First-principles data

At the DFT (r2SCAN) level, AgCr2F7(011) surface in P-1 (remark: may be polar) shows a surface energy of 0.70 J/m2.
At the DFT (r2SCAN) level, CaPtIn2(130) surface in Cmcm shows a surface energy of 0.87 J/m2.
At the r2SCAN+rVV10 level, PtRhSbTe3(10-2) surface in P21 shows a surface energy of 0.67 J/m2.
According to DFT (r2SCAN), La2Pt2O7(211) surface in Fd-3m has a surface energy of 1.59 J/m2.
According to DFT (r2SCAN), Ta3Re2(112) surface in I4/mmm has a surface energy of 3.51 J/m2.
According to r2SCAN+rVV10, Al4Sb3As(311) surface in P-43m has a surface energy of 0.92 J/m2.
According to DFT (r2SCAN), the (01-1) surface of Zr15GeO32 in P1 has a surface energy of 1.17 J/m2.
At the r2SCAN+rVV10 level, Ge2WN4(0001) surface in P63/mmc shows a surface energy of 0.24 J/m2.
At the r2SCAN+rVV10 level, the (100) surface of LaInSeS2 in Pnma shows a surface energy of 0.71 J/m2.
At the DFT (r2SCAN) level, a (10-2)-oriented surface of Mn3(PO4)2 (manganese(II) orthophosphate) in P21/c shows a surface energy of 0.56 J/m2.
At the DFT (r2SCAN) level, the (12-1) surface of Co2NiPt3 in P21/m shows a surface energy of 1.78 J/m2.
According to DFT (r2SCAN), Ti3SnO8(021) surface in P2 has a surface energy of 1.29 J/m2.
According to r2SCAN+rVV10, chalcopyrite BeSiSb2(112) surface (remark: may be polar) has a surface energy of 1.01 J/m2.
At the DFT (r2SCAN) level, the (-122) surface of Na3LiCd4Al4P8 in P1 shows a surface energy of 0.59 J/m2.
At the DFT (r2SCAN) level, SrCoGa6(101) surface in P4/mmm (spin polarization neglected) shows a surface energy of 0.97 J/m2.
According to DFT (r2SCAN), the (01-1) surface of Zn4InAl5S12 in P1 has a surface energy of 0.56 J/m2.